* Bi4Si3O12 (I-43d), Mg substituting for Bi, 1 in 8: r2SCAN lattice constant a 10.23 Å, mean distance from the doped site to its 3 nearest neighbours 1.989 Å, change in volume per atom -2.384 %
* In2Ga2BAs5 (Cm, no. 8), tellurium-on-arsenic substitution (Te_{As}) (site 2 of 5), on 1 of 15 sublattice sites: r2SCAN lattice constant a 13.28 Å, lattice constant b 4.067 Å, lattice constant c 9.862 Å, mean distance from the doped site to its nearest neighbour 2.325 Å, change in volume per atom 2.321 %
* Mn2FeAl3 (P4/mmm, no. 123): PBEsol lattice constant a 2.834 Å, lattice constant c 9.073 Å, density 5.623 g/cm³, mean distance to the nearest neighbour 2.486 Å, shortest distance between two atoms 2.430 Å
* chalcopyrite CdSnAs2, cobalt-on-tin substitution (Co_{Sn}), on 1 of 8 sublattice sites: r2SCAN lattice constant a 6.112 Å, lattice constant c 11.81 Å, mean distance from the doped site to its 4 nearest neighbours 2.322 Å, change in volume per atom -2.845 %
* YbB2 (P6/mmm, no. 191), gallium-on-boron substitution (Ga_{B}), on 1 of 36 sublattice sites: r2SCAN lattice constant a 3.252 Å, lattice constant c 3.863 Å, mean distance from the doped site to its 3 nearest neighbours 2.102 Å, change in volume per atom 2.128 %
* TaFe4In (F-43m, no. 216): r2SCAN lattice constant a 6.917 Å
* HfZr5N5 (P-1), Nb substituting for Zr (site 3 of 3), 1 in 15: r2SCAN lattice constant a 4.578 Å, lattice constant b 5.605 Å, lattice constant c 6.432 Å, mean distance from the doped site to its 5 nearest neighbours 2.273 Å, change in volume per atom -0.732 %
* Sn2GeS6 (C2/m, no. 12): rev-vdW-DF2 lattice constant a 6.245 Å, lattice constant b 3.606 Å, lattice constant c 17.51 Å, density 4.231 g/cm³, mean distance to the nearest neighbour 2.543 Å, mean distance from Ge to its 6 nearest neighbours 2.485 Å